Calculated properties

Q: What does DFT (r2SCAN) give for a (001)-oriented Sr3Fe2O8 surface [C2/m] (top layer Sr, then 2 O)?
A: The outward shift δz of outer Sr atoms with respect to mid-slab is -0.14 Å.